Simulation summary

When an ordered substitutional alloy with Y occupying 1/6 of the Al sites in AlN in P6₃mc (B4 parent lattice, cell formula Al₅YN₆, cell symmetry P31m, total charge 0, shear plane (101̄0), shear direction [1̄21̄0], all other stresses zero) is calculated with HSE06 on r²SCAN geometries (remark: not checked against measurements; earlier instabilities weren't tested), the theoretical shear strength estimated at the r2SCAN peak-stress strain is 15.1 GPa.

When an ordered substitutional alloy with Be occupying 1/16 of the Si sites in Si in Fd3̄m (Si₁₅Be (F4̄3m), uncharged cell, pure shear stress on (111) along [112̄], other stresses zero) is calculated with RPBE (remark: not checked against measurements; earlier instabilities weren't tested), the ideal shear strength τ_max (first peak of true stress vs. strain) is 7.21 GPa, the shear strain (engineering) at peak stress is 33.8 % and the solute-induced relative change in the ideal shear strength (ISS) of the host is -7.6 %.

When cubic InP in F4̄3m (sheared along [001] on (110), cell otherwise free to relax) is calculated with r²SCAN (remark: this method missed its lab check), the ideal shear strength τ_max (first peak of true stress vs. strain) is 11.6 GPa and the ratio of ideal shear strength to shear modulus is 0.253.